First-principles data

Task: estimate the r2SCAN result for tetragonal KAgSe (P4/nmm).
Answer: net magnetic moment 0.0 μB per atom

Task: estimate the r2SCAN+rVV10 result for trigonal Zn3Ge2Te5 (P3m1).
Answer: net magnetic moment 0.0 μB per atom

Task: estimate the LDA result for cubic LiSbTe (F-43m).
Answer: net magnetic moment 0.0 μB per atom

Task: estimate the r2SCAN+rVV10 result for hexagonal LiPt2S3 (P6_3mc).
Answer: net magnetic moment 0.0 μB per atom

Q: What does r2SCAN give for trigonal PbBiInSe3 (P3m1)?
A: The net magnetic moment is 0.0 μB per atom.

Q: What does r2SCAN+rVV10 give for orthorhombic KAsBr4 (Pnna)?
A: The net magnetic moment is 0.0 μB per atom.

Task: estimate the HSE06 result for anti-Ruddlesden-Popper Ba4Bi2O.
Answer: net magnetic moment 0.0 μB per atom

Task: estimate the PBEsol result for hexagonal SrPd3Be2 (P6/mmm).
Answer: net magnetic moment 0.0 μB per atom

Q: What does r2SCAN give for PbZnTe2 (P3m1)?
A: The net magnetic moment is 0.0 μB per atom.

Q: What does r2SCAN give for LiNiZnGe (F-43m)?
A: The net magnetic moment is 0.0 μB per atom.

Q: What does r2SCAN give for α-cristobalite gallium(III) phosphate?
A: The net magnetic moment is 0.0 μB per atom.

Q: What does r2SCAN give for cubic HfBe2 (Fd-3m)?
A: The net magnetic moment is 0.3 μB per atom.

Q: What does r2SCAN give for tetragonal Sr2MgTeO6 (I4/m)?
A: The net magnetic moment is 0.0 μB per atom.

Q: What does r2SCAN give for LaReRuSi2 (I-4m2)?
A: The net magnetic moment is 0.0 μB per atom.

Q: What does PBEsol give for tetragonal CaBe2Si2 (I4/mmm)?
A: The net magnetic moment is 0.0 μB per atom.

Task: estimate the r2SCAN result for rock-salt lanthanum mononitride (Fm-3m).
Answer: net magnetic moment 0.0 μB per atom

Task: estimate the r2SCAN+rVV10 result for tetragonal RaSrSb (P4/nmm).
Answer: net magnetic moment 0.0 μB per atom

Q: What does r2SCAN give for tetragonal Zr2TiPt (P4_2/mmc)?
A: The net magnetic moment is 0.0 μB per atom.

Task: estimate the r2SCAN result for hexagonal Y2Mg3P4 (P6_3mc).
Answer: net magnetic moment 0.0 μB per atom

Q: What does r2SCAN+rVV10 give for orthorhombic TlBiSCl2 (Pnma)?
A: The net magnetic moment is 0.0 μB per atom.

Task: estimate the vdW-DF3-opt2 result for 1T-TaSe2 (P-3m1).
Answer: net magnetic moment 0.0 μB per atom

Q: What does HSE06 give for rhombohedral AuScO2 (R-3m)?
A: The net magnetic moment is 0.0 μB per atom.

Q: What does r2SCAN give for trigonal YbAl2C2 (P-3m1) (remark: the magnetic order is undecided)?
A: The net magnetic moment is 0.0 μB per atom.

Q: What does r2SCAN+U give for hexagonal RaBaNi2O6 (P6_3/mmc)?
A: The net magnetic moment is 0.0 μB per atom.

Q: What does r2SCAN give for tetragonal Dy2Tl5In (I4/mmm) (remark: 4f moments left out)?
A: The net magnetic moment is 0.0 μB per atom.

Q: What does r2SCAN give for orthorhombic CeNi4Si (Cmmm)?
A: The net magnetic moment is 0.0 μB per atom.

Task: estimate the r2SCAN result for monoclinic LiBe2BS4 (Pc).
Answer: net magnetic moment 0.0 μB per atom

Q: What does HSE06 give for orthorhombic Rb4ZnBeO4 (I222)?
A: The net magnetic moment is 0.0 μB per atom.

Q: What does r2SCAN give for anti-K2NiF4-type Ca4Sb2O?
A: The net magnetic moment is 0.0 μB per atom.

Q: What does r2SCAN+D4 give for monoclinic BiOI (bismuth(III) oxyiodide) (C2/m)?
A: The net magnetic moment is 0.0 μB per atom.

Q: What does PBEsol give for monoclinic Be(OH)F (Cc)?
A: The net magnetic moment is 0.0 μB per atom.

Q: What does r2SCAN give for trigonal KPt6B4 (P-3m1)?
A: The net magnetic moment is 0.0 μB per atom.